Computed values

ordered Mg₀.₈Cd₀.₂Te (P3m1) by DD-RSH-CAM with spin-orbit coupling → theoretical excess of the least direct gap over the band gap by DD-RSH-CAM 0.00 eV
La₁₀S₁₉ (P4₂/n) by r²SCAN+rVV10 → volume 23.4 Å³ per atom
V4SiC2 (Cmcm), (131) surface by DFT-r2SCAN → surface energy 2.40 J/m²
Cu3TaTe2Se2 (Cmm2), (110) surface by HSE06, as a correction to r²SCAN+rVV10 → ionisation energy by HSE06 4.70 eV, electron affinity by HSE06 at the most stable face 2.92 eV
Zn₂₄NbV₁₅O₆₄ (Cm) by DFT-HSE06 → theoretical band gap with spin-orbit coupling 4.33 eV
Hf₂₄CrSi₁₅ (Imm2) by DFT-r2SCAN → energy of formation -0.77 eV per atom
AgCu₁₆Mg₈Ge₇Te₃₂ (I-42m) by r²SCAN+rVV10 → shear modulus 17 GPa, Young's modulus 46 GPa
Lu₃Ga₅O₁₂ garnet, Cuᵢ by r²SCAN, against HSE06's band edges → defect's donor level, below the conduction-band bottom 0.35 eV, defect's deepest level, from the nearer band edge 1.83 eV, defect's acceptor level, above the valence-band top 4.86 eV
Fe₂TiGa (Fm-3m), V_Fe⁰, iron chemical potential at its upper limit by DFT-r2SCAN → defect formation energy -0.14 eV
La₃As₂Se (Immm) by DFT-r2SCAN → shear modulus 42 GPa, Young's modulus 106 GPa
TiMnGe₂ (Pbam) by DFT-r2SCAN → bulk modulus 114 GPa
Rb4MgF6 (R-3c), (11-20) surface by r²SCAN+rVV10 → surface energy 0.37 J/m²